Within DFT-r2SCAN, Hf3AlC2 MAX phase (wavelength: 580, thickness: 10) is found to have a colour coordinate b* of 1, a metric chroma (C*) of 1, a solar-weighted absorptance of a planar surface of 49 %, a visible light transmission (VLT) at 10 nm film thickness of 28 %, a spectral width of the hyperbolic region of 0.00 eV and a variation of reflectance R with polarisation at 580 nm of 14 points.
Within DFT-r2SCAN, the (211) facet of MnFe8 (I4/mmm) is found to have an electron work function of 4.3 eV.
Within DFT-r2SCAN, the (31-1) surface of YHf3N4 (C2/m) is found to have a surface formation energy of 1.5 J/m^2.
π-Mg3FeAl9Si5 was studied in DFT-r2SCAN, where its enthalpy of formation equals -0.1 eV/atom.
Within r2SCAN+rVV10, ZnInAsTe (R3m) is found to have a lattice thermal conductivity along the a axis at 300 K from the Boltzmann transport equation with r2SCAN of 13.13 W m-1 K-1, a r2SCAN lattice thermal conductivity κL in the b direction at 300 K from the phonon Boltzmann equation of 13.13 W m-1 K-1, a lattice thermal conductivity κL in the c direction at 300 K from the phonon BTE with the r2SCAN functional of 10.51 W m-1 K-1, a r2SCAN BTE mean free path Λ50 at 50% thermal conductivity accumulation at 300 K of 193.2 nm, an isotope-pure κph at T = 300 K, averaged over directions (BTE, r2SCAN) of 12.45 W m-1 K-1 and a proportion of heat-carrying phonon scattering due to four-phonon interactions in an r2SCAN BTE calculation at 300 K of 15.4 %.
MnCN2 (R-3m) was studied in DFT-r2SCAN, where its volume per atom equals 11 Å³/atom.
Within HSE06 with spin-orbit coupling, sulvanite-type Cu3NbS4 is found to have a fraction of the CBM spin texture along a single axis (HSE06) of 50 %, a HSE06 spin splitting at the conduction band minimum of 0.000 meV, a HSE06 band gap including spin-orbit coupling of 2.60 eV, a valence-band-edge spin splitting calculated with HSE06 of 0.000 meV, an energy separation between the VBM and the split-off band in HSE06 of 0.036 eV and a linear-in-k spin-splitting parameter of the valence band edge from HSE06 of 0.00 eV Å.
monoclinic Y2MoO6 was studied in DFT-r2SCAN, where its bulk modulus equals 126 GPa.
Experimentally, Cu2MgSnSe4 (tetragonal, I-42m) has a density of 5.197 g/cm³ (polycrystal, calculated from X-ray cell). Within DFT-HSE06, Cu2MgSnSe4 (I-4) is found to have a calculated minimum direct band gap of 1.10 eV, a D_calc of 5.01 g cm⁻³ and a decomposition energy (negative if stable) of -2 meV per atom.
Mn2Pd3 (I4/mmm) was studied in revTPSS, where its D_calc equals 10.05 g cm⁻³ and its density of states at the Fermi level equals 0.33 per eV per atom.
Within DFT-HSE06, GaAlO2 (R-3m) is found to have a 300 K lattice thermal conductivity (LTC) along a from the Peierls–Boltzmann equation using HSE06 of 44.17 W m-1 K-1, a lattice contribution to the thermal conductivity along b at 300 K (Boltzmann transport, HSE06 hybrid functional) of 44.17 W m-1 K-1, a BTE-predicted c-direction phonon thermal conductivity κph at 300 K in HSE06 of 23.37 W m-1 K-1, a phonon mean free path at which the normalized cumulative κL reaches 0.5 (BTE with HSE06, T = 300 K) of 40.4 nm, a HSE06-BTE average κ_lat at 300 K with no isotope scattering of 37.73 W m-1 K-1 and a Γ_4ph/Γ_total of heat-carrying modes (300 K, BTE, HSE06) of 15.5 %.
Within r2SCAN+rVV10, YSb3Se6 (P21/m) is found to have a volume per atom of 27 Å³/atom.
The (201) facet of Ta7W5 (Cmmm) was studied in DFT-r2SCAN, where its electron work function equals 4.8 eV.
Within DFT-r2SCAN, Ag8In (I4/mmm) is found to have a line resistivity at 8 nm linewidth and 300 K (square cross-section, r2SCAN with any spin-orbit coupling correction) of 13.4 μΩ cm, a r2SCAN Drude scattering time τ of electrons at 300 K, including any SOC correction of 19.0 fs, a ρph(77 K) from Ziman's resistivity formula of 0.87 μΩ cm, a Drude plasma energy at the r2SCAN level, with any correction for the spin-orbit interaction of 7.82 eV, a d ln ρe-ph/dT at T = 300 K (r2SCAN, SOC-corrected where applicable) of 0.345 % per K and a maximum-to-minimum directional resistivity ratio from r2SCAN with any spin-orbit coupling correction of 1.08.
Ba2SnS3F2 (Pnma) was studied in DFT-r2SCAN, where its bulk modulus equals 43 GPa.
La2SmSi2 (P4/mbm) was studied in r2SCAN+rVV10, where its bulk modulus equals 66 GPa.
Within r2SCAN+rVV10, Bi2OS2 (C2/m) is found to have a total magnetic moment per atom of 0.0 μB per atom.
The (3-2-12) facet of Nb8Fe (R-3) was studied in r2SCAN+rVV10, where its electron work function equals 3.9 eV.
Within r2SCAN+rVV10, the (110) surface of ZnAl2GeN4 (I-42m) is found to have a surface formation energy of 2.5 J/m^2.
Within DFT-HSE06, ordered Sn0.5Ge0.5O2 (I41md) is found to have a calculated minimum direct band gap of 3.06 eV and a calculated band gap with SOC of 3.06 eV.
NaMg2F5 (Cmcm) was studied in DFT-HSE06, where its calculated minimum direct band gap equals 8.62 eV.
Within r2SCAN+rVV10, AgZnGaPo3 (Cm) (remark: without scattering by electrons; metallic, and in good metals electrons carry most of the heat; the lattice part leaves out scattering by electrons, so may be too high) is found to have a lattice thermal conductivity along the a axis at 300 K from the Boltzmann transport equation with r2SCAN of 0.81 W m-1 K-1, a r2SCAN lattice thermal conductivity κL in the b direction at 300 K from the phonon Boltzmann equation of 1.14 W m-1 K-1, a lattice thermal conductivity κL in the c direction at 300 K from the phonon BTE with the r2SCAN functional of 0.85 W m-1 K-1, an isotope-pure κph at T = 300 K, averaged over directions (BTE, r2SCAN) of 0.94 W m-1 K-1 and a largest principal value of the r2SCAN BTE lattice thermal conductivity tensor at 300 K of 1.14 W m-1 K-1.
chalcopyrite ZnSiAs2 (donors: 5, acceptors: 5, bias: 0.6) was studied in Kwant, on bands from HSE06 with spin-orbit coupling, where its tunnelling current density under 0.6 V reverse bias equals 1.9 log₁₀ of A/cm², its zero-bias tunneling resistance equals 2.4 log₁₀ of Ω cm² and its peak tunnelling current density under forward bias equals -4.1 log₁₀ of A/cm².
Within Boltzmann equation in r2SCAN, HgCdSeS (R3m) is found to have a Wigner coherence term as a fraction of the total lattice thermal conductivity at 300 K (r2SCAN, Boltzmann transport) of 6.07 %, a ratio of maximum to minimum directional lattice thermal conductivity at 300 K from the Boltzmann transport equation with the r2SCAN functional of 1.80, a lattice thermal conductivity along the least conductive direction at 300 K (BTE, r2SCAN) of 0.74 W m-1 K-1, an average frequency-normalised phonon linewidth at 300 K (Boltzmann transport, r2SCAN) of 5.77 % and a κl,avg (300 K, phonon BTE, r2SCAN) of 1.13 W m-1 K-1.